According to r2SCAN+rVV10 on rescaled r2SCAN geometries, an argon interstitial defect in nickel monoaluminide (NiAl) (Pm-3m) (under 1 bar of Ar, if no compound forms) (remark: not checked against measurements; the small cell strains the interstitial, raising its energy) has a log10 of the solubility in Ar atoms per host atom (100 °C) of -164.7, a log10 of the solubility in Ar atoms per host atom (400 °C) of -94.1 and a log10 of the solubility in Ar atoms per host atom (800 °C) of -61.3.
At the PBEsol on rescaled r2SCAN geometries level, an argon interstitial defect in ruthenium aluminide (RuAl) (Pm-3m) (under 1 bar of Ar, if no compound forms) (remark: not checked against measurements; the small cell strains the interstitial, raising its energy) shows a log10 of the solubility in Ar atoms per host atom (100 °C) of -158.4, a log10 of the solubility in Ar atoms per host atom (400 °C) of -90.6 and a log10 of the solubility in Ar atoms per host atom (800 °C) of -59.1.
At the r2SCAN+rVV10 on rescaled r2SCAN geometries level, Ar bound to a monovacancy in molybdenum (Mo) (Im-3m) (vacancies in equilibrium, under 1 bar of Ar, if no compound forms) (remark: not checked against measurements) shows a log10 of the solubility in Ar atoms per host atom (100 °C) of -119.3, a log10 of the solubility in Ar atoms per host atom (400 °C) of -68.8 and a log10 of the solubility in Ar atoms per host atom (800 °C) of -45.4.
According to r2SCAN+rVV10 on rescaled r2SCAN geometries, an argon interstitial defect in titanium nitride (TiN) (Fm-3m) (Ar takes a site of N and pushes that atom out, under 1 bar of Ar, if no compound forms) (remark: not checked against measurements; the small cell strains the interstitial, raising its energy) has a log10 of the solubility in Ar atoms per host atom (100 °C) of -205.8, a log10 of the solubility in Ar atoms per host atom (400 °C) of -116.7 and a log10 of the solubility in Ar atoms per host atom (800 °C) of -75.4.
At the r²SCAN level, an argon interstitial defect in rhodium (Rh) (Fm-3m) (under 1 bar of Ar, if no compound forms) (remark: not checked against measurements; the small cell strains the interstitial, raising its energy) shows a log10 of the solubility in Ar atoms per host atom (100 °C) of -175.2, a log10 of the solubility in Ar atoms per host atom (400 °C) of -100.3 and a log10 of the solubility in Ar atoms per host atom (800 °C) of -65.5.